First-principles data

Q: What does r²SCAN+rVV10 give for vacancy-compensated Ga-doped Pca2₁ Hf₀.₅Zr₀.₅O₂, Ga on 12.5% of cation sites and vacancies on 3.12% of O sites (Hf₁₄Zr₁₄Ga₄O₆₂ SQS (one configuration), (111) film, in-plane strain 0% biaxial, single domain, long axis labelled 1, polarization axis labelled 3 with its sense taken from the fluorite parent) (remark: not checked against measurements)?
A: The stiffness matrix element C11 is 320 GPa, the stiffness matrix element C22 is 363 GPa, the stiffness matrix element C33 is 371 GPa, the stiffness matrix element C23 is 126 GPa, the stiffness matrix element C13 is 93 GPa and the stiffness matrix element C12 is 126 GPa.

Task: estimate the HSE06-D3(BJ)//r²SCAN+rVV10 result for a neutral N atom on Si's site in unpassivated, adsorbate-free Si(001) surface, 2×1 (slab model with a 2.36 nm² lateral cell) (remark: r2SCAN+rVV10 missed its lab check; includes a rearrangement of the surface; its electronic state is in doubt; the dopant has lost some of that site's bonds).
Answer: ΔE_seg (L9 → L2), <0 favourable -0.88 eV

Q: What does HSE06-D3(BJ)//r²SCAN+rVV10 give for the reaction O-H* + Hf(NMe2)4 → O-Hf(NMe2)3* + HNMe2 (first ligand exchange) on amorphous HfO2 with 6.7 OH per nm² (1.19 nm² cell) (remark: r2SCAN+rVV10 missed its lab check on barriers; a barrierless path may exist; a lower path may exist; one patch of a glass that a learned potential made)?
A: The E_a from the adsorbed state is 0.39 eV, the saddle-point energy relative to the separated reactants is -1.79 eV, the reverse barrier height with respect to the products in their adsorbed state is 1.37 eV and the overall energy barrier including desorption (largest rise from any state to a later one) is 0.92 eV.

Task: estimate the r²SCAN + Boltzmann transport with a constant mean free path result for LuCu2Si2 (space group I4/mmm) (r2SCAN structure) (remark: this method missed its lab check).
Answer: weak-field ordinary Hall coefficient at 295 K with the magnetic field along the a axis 2.77 ×10⁻¹⁰ m³/C, ordinary Hall coefficient R_0 in the low-field limit (T = 295 K, H ∥ c, negative for electrons) 1.26 ×10⁻¹⁰ m³/C and ordinary Hall coefficient R_0 in the weak-field limit at 295 K, averaged over directions (negative for electron-like carriers) 2.27 ×10⁻¹⁰ m³/C